Calculated properties

Formula; Space group; Case; Functional; Magnetic moment [μB per atom]
CoScCa2O5; No. 46; -; PBE+U; 0.00
Ti4Cu3CaO12; No. 204; -; DFT (LDA); 0.00
hexagonal perovskite NiRbCl3; -; -3% isotropic strain within the (0001) plane; DFT-HSE06; 0.40
GdYO2; R3m; +2% biaxial strain in the (0001) plane; DFT-PBE; 2.12